DFT results

ωB97M-V//r2SCAN+rVV10 gives the reaction Al* + 3 F* + SiBr4(g) → Al vacancy + AlF2Br(g) + SiFBr3(g) at a top Al atom (originally bonded to 3 O and 3 F) on fluorine-passivated α-Al₂O₃(0001) with 15.3 fluorine atoms per nm² (1.37 nm² surface cell) (remark: r2SCAN+rVV10 missed its lab check on which materials etch) an overall reaction energy per atom removed of 4.35 eV. ωB97M-V//r2SCAN+rVV10 gives the reaction Zr* + 4 F* + 3 HCl(g) → Zr vacancy + ZrFCl3(g) + 3 HF(g) at a top Zr atom (originally bonded to 6 F) on β-ZrF₄ (-111) surface (1.80 nm² surface cell) (remark: r2SCAN+rVV10 missed its lab check on which materials etch) an overall reaction energy per atom removed of 3.40 eV. RPBE//r2SCAN+rVV10 gives the reaction Zr* + 4 F* + 4 HCOOH(g) → Zr vacancy + Zr(HCOO)4(g) + 4 HF(g) at a top Zr atom (originally bonded to 6 F) on β-ZrF₄ (100) surface (1.54 nm² surface cell) (remark: r2SCAN+rVV10 missed its lab check on which materials etch) an overall reaction energy per atom removed of 2.50 eV. RPBE//r2SCAN+rVV10 predicts that the reaction Al* + 3 F* + 2 CH3CN(g) → Al vacancy + AlF3(CH3CN)2(g) at a top Al atom (originally bonded to 5 F) on α-AlF3(01-12) at its fivefold site (1.92 nm² cell) (remark: not checked against measurements) has an overall reaction energy per atom removed of 1.92 eV. ωB97M-V//r2SCAN+rVV10 predicts that the etch reaction GaF3(s) + 2 pyridine(g) → GaF3(py)2(g) (py = pyridine) of solid GaF₃ (space group R-3c) (remark: only r2SCAN+rVV10 has a lab check's verdict) has an overall reaction energy per atom removed of 0.09 eV. r2SCAN+rVV10 gives the reaction Hf* + 4 F* + NH3(g) → Hf vacancy + HfF4(NH3)(g) at a top Hf atom (originally bonded to 6 F) on (100) facet of HfF₄ (1.52 nm² surface cell) (remark: not checked against measurements) an overall reaction energy per atom removed of 2.52 eV. HSE06-D3(BJ)//r2SCAN+rVV10 gives the reaction Hf* + 4 F* + NH3(g) → Hf vacancy + HfF4(NH3)(g) at a top Hf atom (originally bonded to already come out onto the surface, 6.3 Å from its site, and has 6 F) on fluorinated m-HfO₂(-111), F areal density 18.3 × 10¹⁴ cm⁻² (for a reconstructed variant of the surface, lateral cell area 1.31 nm²) (remark: not checked against measurements; the surface has many rebuilt forms, and lower ones may exist; the surface is metastable, as it has a lower form) an overall reaction energy per atom removed of 1.58 eV. HSE06-D3(BJ)//r2SCAN+rVV10 predicts that the etch reaction LaF3(s) + 2 N2H4(g) → LaF3(N2H4)2(g) of bulk LaF3 (space group P-3c1) (remark: only r2SCAN+rVV10 has a lab check's verdict) has an overall reaction energy per atom removed of 2.41 eV.